Simulation summary

According to r2SCAN+rVV10, an orthorhombic RuGa2(111)/cubic La2O3(110) junction has a work of separation of 1.34 J/m², a shortest distance across of 1.91 Å and an interface dipole of 3.09 eV.

At the r2SCAN+rVV10 level, an orthorhombic W2C(111)/cubic TiC(100) junction shows a work of separation of 3.85 J/m², a shortest distance across of 1.98 Å and a contact potential of -0.12 eV.

At the r2SCAN+rVV10 level, a rhombohedral Y2C(10-14)/orthorhombic CaTiO3(001) junction (remark: this method failed a lab check: work of separation) shows a work of separation of 1.30 J/m².

At the r2SCAN+rVV10 level, a rock-salt TmN(100)/cubic Rb2TeCl6(100) junction shows a work of separation of 0.23 J/m², a shortest distance across of 3.16 Å and an interface dipole of 0.40 eV.